Calculated properties

beta'-Mo9O26 | r2SCAN+U | modulus of elasticity in shear 49.8 GPa | elastic modulus (E) 128 GPa
barium magnesium oxide BaMg3O4 (space group Pmn21, orthorhombic) | r2SCAN | calculated density 4.51 g/cc | energy above the lowest-energy combination of other phases 41 meV/atom | cohesive energy E_c 5.20 eV per atom
niobium nickel silicide Nb3NiSi2 (space group P21/m, monoclinic) | r2SCAN | calculated density 7.29 g/cc | energy above the lowest-energy combination of other phases 21 meV/atom | cohesive energy E_c 6.24 eV per atom | D(E_F) 0.37 per eV per atom
orthorhombic perovskite LaVO3 | r2SCAN | incompressibility 178 GPa
ScRuSn2 (space group P-3m1) | r2SCAN | calculated density 7.74 g/cc | energy above the lowest-energy combination of other phases 274 meV/atom | cohesive energy E_c 4.43 eV per atom | D(E_F) 0.59 per eV per atom
niobium carbide Nb7C2 (space group Cmc21, orthorhombic) | r2SCAN | calculated density 8.00 g/cc | energy above the lowest-energy combination of other phases 63 meV/atom | cohesive energy E_c 7.03 eV per atom | D(E_F) 0.60 per eV per atom
Zr(HPO4)F2 (space group P2, monoclinic) | r2SCAN+rVV10 | magnetic moment 0.00 μB/atom
CSe2 (space group Cmce, orthorhombic), without spin polarization | r2SCAN+rVV10 | calculated density 3.33 g/cc | cohesive energy E_c 3.67 eV per atom
chalcopyrite ZnSnN2 (space group I-42d) | HSE06 | computed direct gap E_g^dir 1.19 eV | computed E_g^SOC 1.19 eV
lutetium cobalt germanide LuCo4Ge2 (space group P42/mnm, tetragonal) | r2SCAN | cell volume per atom 13.8 Å3/atom
Sc3Si4Bi3 (space group Pmm2, orthorhombic) | r2SCAN+rVV10 | E_form -0.45 eV per atom
strontium cadmium hafnium oxide SrCdHf2O6 (space group Pmn21, orthorhombic) | DD-r2SCANH with spin-orbit coupling | computed bandgap 5.57 eV
strontium magnesium oxide SrMg4O5 (space group Immm, orthorhombic) | r2SCAN | calculated density 4.00 g/cc | energy above the lowest-energy combination of other phases 92 meV/atom | cohesive energy E_c 5.17 eV per atom
Ti4Co2Pd3Sn4 intermetallic (space group P42/nmc, tetragonal), (102)-oriented surface | r2SCAN | workfunction 4.14 eV
zirconium silver arsenide ZrAg4As3 (space group P21/m, monoclinic) | r2SCAN+rVV10 | magnetic moment 0.00 μB/atom
strontium titanium vanadium nitride Sr2TiVN4 (space group P4mm, tetragonal), (114)-oriented surface | r2SCAN (remark: may be polar) | surface energy σ 1.19 J/m^2
Gd3Ni2Pb intermetallic (space group I4cm, tetragonal) | r2SCAN (remark: the magnetic order is undecided) | site magnetic moment (max.) 7.33 μ_B | net magnetization 0.00 T | abs(P(E_F)) 0.00 % | energy of the lowest non-ferromagnetic order relative to the ferromagnetic state -2 meV per magnetic atom
strontium scandium titanium oxide Sr7Sc6TiO18 (space group R-3, rhombohedral), (11-20)-oriented surface | r2SCAN | VBM depth below vacuum 5.41 eV
V9InSn2 (space group Cmcm), (001) surface | r2SCAN | surface energy σ 1.80 J/m^2
YCo4Ir intermetallic (space group P-6m2, hexagonal), double counting: fixed, kelvin: 600 | r2SCAN+DMFT at 600 K with a fixed double counting | magnetic-ion share of the DMFT DOS at the gap edge where that share is smaller (0 if gapless or if a wide band sets the gap) 0.00 %
Ca3ZrSe4 (space group P3m1) | r2SCAN+rVV10 | calculated density 4.58 g/cc | energy above the lowest-energy combination of other phases 118 meV/atom | cohesive energy E_c 4.96 eV per atom
TaNb2O5 (space group R-3) | r2SCAN | magnetic moment 0.00 μB/atom
RuO(NO3)2 (space group C2/m, monoclinic) | r2SCAN+rVV10 | site magnetic moment (max.) 0.53 μ_B | net magnetization 0.00 T | energy of the lowest non-ferromagnetic order relative to the ferromagnetic state -54 meV per magnetic atom
Cu3Si2Bi3 (space group P-31m, trigonal) | r2SCAN+rVV10 | calculated density 8.58 g/cc | energy above the lowest-energy combination of other phases 380 meV/atom | cohesive energy E_c 3.37 eV per atom | D(E_F) 0.36 per eV per atom
Co7Zn (space group Fm-3m) | r2SCAN | E_form 0.05 eV per atom
ZrNF (space group F-43m, cubic) | the relaxation of a second structure type (r2SCAN) | change in DFT band gap on transformation to the ZrBeSi-type structure -2.67 eV | change in volume ΔV/V_0 upon adopting the ZrBeSi prototype structure -11.6 %
CaZnSn2 intermetallic (space group P21, monoclinic) | r2SCAN | calculated density 5.36 g/cc | energy above the lowest-energy combination of other phases 62 meV/atom | cohesive energy E_c 2.90 eV per atom | D(E_F) 0.03 per eV per atom
terbium manganese silicide TbMnSi (space group P4/nmm, tetragonal) | r2SCAN | calculated density 6.90 g/cc | energy above the lowest-energy combination of other phases -15 meV/atom | D(E_F) 0.40 per eV per atom
lithium iron nickel phosphide LiFe3Ni3P4 (space group P-6m2, hexagonal) | r2SCAN | calculated density 6.04 g/cc | energy above the lowest-energy combination of other phases 5 meV/atom | cohesive energy E_c 4.43 eV per atom | D(E_F) 0.46 per eV per atom
Cs2Se2O7 (space group P1, triclinic) | AFQMC on cohesion (with the RPA's size correction) | AFQMC cohesive energy 3.60 eV per atom | relative correlation contribution to the cohesive energy 59 %
nickel nitride Ni3N (space group P6322, hexagonal) | r2SCAN | calculated density 8.22 g/cc | cohesive energy E_c 4.66 eV per atom | D(E_F) 0.528 per eV per atom [expt.: Ni3N (hexagonal, P6322): density = 7.66 g/cm³]
ruthenium oxide Ru3O4 (space group P2/m, monoclinic) | r2SCAN | E_form -0.95 eV per atom